Computed values

Crystal; Symmetry; System; observed; Method; Remark; CBM depth below vacuum [eV]
In2GaAl2As5; R3m; (11-20) surface, 4.1 Å film; -; PBE+D3(BJ); -; 3.5
Bi3SbSe3Te3; Pm; sheet, 1 layer; -; HSE06; -; 4.6
rhombohedral ordered In0.5Al0.5P0.5As0.5; R3m, no. 160; (11-20) facet, 12.2 Å film; -; PBEsol; -; 4.2
Zn3S2Se; Imm2; (010) surface, 17.3 Å film; -; r2SCAN; -; 3.6
cubic lithium arsenide (Li3As); Fm-3m, no. 225; (110) facet, 19.5 Å film; -; vdW-DF; -; 2.5
rhombohedral ordered Cd0.5Hg0.5S0.5Se0.5; R3m, no. 160; (11-20) facet, 6.5 Å film; -; PBE; -; 4.5
orthorhombic tridymite (silica); C222_1, no. 20; (110) facet, 4.4 Å film; SiO2 (amorphous): electron affinity 0.9 eV (298 K); HSE06; -; 2.4
monoclinic WSSe; Cm, no. 8; nanosheet, 2 layers; -; PBE+D3(BJ); doubtful; 3.9
CdS; -; (110) film, about 10 Å thick; -; LAK; -; 4.1
MgZn3O4; R-3m; (11-20) surface, 7.6 Å film; -; PBE; -; 4.7
trigonal bismuth telluroiodide (BiTeI); P3m1, no. 156; nanosheet, 1 layer; -; PBE+D3(BJ); doubtful; 4.3
PbF2; P41212; (001) surface, 12.1 Å film; -; optB86b-vdW; -; 2.4
orthorhombic SnSi2Ge3; Imm2, no. 44; (010) facet, 12.1 Å film, hydrogen-capped; -; HSE06@PBE; -; 3.3
tetragonal ordered Ga0.2Al0.8As; I-4, no. 82; (100) facet, 13.5 Å film; -; PBE; -; 4.3
CdGeAs2; -; (110) film, about 8 Å thick (on the ordered crystal's own axes); -; revPBE; -; 4.2
GaN; -; (110) film, about 11 Å thick, with Al for the outermost Ga; -; PBEsol; -; 3.8
rhombohedral TlYS2; R-3m, no. 166; (11-20) facet, 7.9 Å film; -; r2SCAN; -; 2.8
zinc-blende GaSb; F-43m; (110) surface, 8.8 Å film; electron affinity 4.06 eV (single crystal, (110) face, photoelectric threshold minus gap); HSE06; -; 3.8
Hf3Se2S4; -; nanosheet; -; revPBE; -; 4.9
MgZnSe2; -; (11-20) film, about 10 Å thick; -; r2SCAN; -; 3.4
monoclinic ordered GeSb2Se1.5Te2.5; Cm, no. 8; nanosheet, 1 layer; -; LDA; doubtful; 5.3
hafnon (hafnium silicate); -; (110) facet, 11.6 Å film; -; PBEsol; -; 3.3
rhombohedral cesium oxide (Cs2O); R-3m, no. 166; (11-20) facet, 6.4 Å film; Cs2O (R-3m): electron affinity 0.6 eV (approximate); HSE06@PBE; -; 1.5
monoclinic ordered W0.5Mo0.5O3; Pm, no. 6; nanosheet, 1 layer; -; LAK; doubtful; 7.0